Calculated properties

Within RPBE, a 4-atom W cluster on Cu(111) (unreacted with the surface) (remark: the same calculation in r2SCAN+rVV10 missed its lab check; rests on an intact structure that is metastable against reacting with the surface) is found to have an energy of the heaped or upright form less the flat-lying form of 0.49 eV.
Within DFT-PBEsol, supported Ir_5 cluster on bare β-phase Mo$_{2}$N(001) (non-reacted adsorption configuration) (remark: the same calculation in r2SCAN+rVV10 missed its lab check; rests on an intact structure that is metastable against reacting with the surface) is found to have an energy of the heaped or upright form less the flat-lying form of 0.35 eV.
Within DFT-PBEsol, Al_6 on O-terminated TiN(111), O filling every site of the next N layer (non-reacted adsorption configuration) (remark: the same calculation in r2SCAN+rVV10 missed its lab check; a larger cell may hold a lower, longer shape; an idealized termination; the flat form isn't level) is found to have an energy of the heaped or upright form less the flat-lying form of 0.07 eV.
a 2-atom Mo cluster on a free monolayer of MoS2, with one top S in 16 missing (unreacted with the surface) was studied in DFT-PBEsol (remark: the same calculation in r2SCAN+rVV10 missed its lab check; only one of the forms has an atom in the vacancy; rests on an intact structure that is metastable against reacting with the surface; the flat form isn't level), where its energy of the heaped or upright form less the flat-lying form equals 3.29 eV.
Within rev-vdW-DF2, Au_6 on the (101) face of α-cristobalite SiO$_{2}$, single silanol number 4.9 OH/nm² (non-reacted adsorption configuration) (remark: the same calculation in r2SCAN+rVV10 missed its lab check; the flat form isn't level) is found to have an energy of the heaped or upright form less the flat-lying form of -0.42 eV.
Within RPBE, a 2-atom Al cluster on Ru(0001), with a full layer of H in fcc hollows (unreacted with the surface) (remark: the same calculation in r2SCAN+rVV10 missed its lab check; rests on an intact structure that is metastable against reacting with the surface) is found to have an energy of the heaped or upright form less the flat-lying form of 1.21 eV.
W6/Pt(111) (non-reacted adsorption configuration) was studied in r2SCAN+rVV10 (remark: this method missed its lab check; rests on an intact structure that is metastable against reacting with the surface; the program warned about an electronic state), where its energy of the heaped or upright form less the flat-lying form equals 0.21 eV.
Within rev-vdW-DF2, Al_4/CH$_{3}$–Si(111) (one CH$_{3}$ on each top-layer Si atom) (non-reacted adsorption configuration) (remark: the same calculation in r2SCAN+rVV10 missed its lab check) is found to have an energy of the heaped or upright form less the flat-lying form of 0.09 eV.
Within RPBE, adsorbed Rh cluster of size n = 2 on Rh(111) (non-reacted adsorption configuration) (remark: the same calculation in r2SCAN+rVV10 missed its lab check) is found to have an energy of the heaped or upright form less the flat-lying form of 2.08 eV.
Within DFT-PBEsol, Co_4/θ-TaN(0001) with 1 ML NH occupying the next N sites (non-reacted adsorption configuration) (remark: the same calculation in r2SCAN+rVV10 missed its lab check; a lower flat form between the capping groups may have been missed; its magnetic state differs between methods; an idealized termination) is found to have an energy of the heaped or upright form less the flat-lying form of -5.01 eV.
Within HSE06+D3(BJ)//r2SCAN+rVV10, Au_4 on clean GaN(10$\bar{1}$0) (non-reacted adsorption configuration) (remark: the same calculation in r2SCAN+rVV10 missed its lab check; a larger cell may hold a lower, longer shape) is found to have an energy of the heaped or upright form less the flat-lying form of 0.01 eV.
Sn6/Ta(110) (non-reacted adsorption configuration) was studied in r2SCAN+rVV10 (remark: this method missed its lab check), where its energy of the heaped or upright form less the flat-lying form equals 1.19 eV.
a 6-atom Nb cluster on monolayer WSe2 (unreacted with the surface) was studied in r2SCAN+rVV10 (remark: this method missed its lab check), where its energy of the heaped or upright form less the flat-lying form equals -2.35 eV.
Within DFT-PBEsol, Mo_6 on single-layer MoTe$_{2}$ (non-reacted adsorption configuration) (remark: the same calculation in r2SCAN+rVV10 missed its lab check; rests on an intact structure that is metastable against reacting with the surface) is found to have an energy of the heaped or upright form less the flat-lying form of -2.34 eV.